crystal; symmetry; case; method; calculated energy band gap [eV]
BAlAsSb; R3m; (112̄0) surface, d_slab = 7.7 Å; r²SCAN; 0.78